Calculated properties

crystal, symmetry, theory, ΔHf [eV atom⁻¹]
ScHSe, P-6m2, PBEsol, -1.35
Y11PaTa3MoO28, P2, r2SCAN, -3.64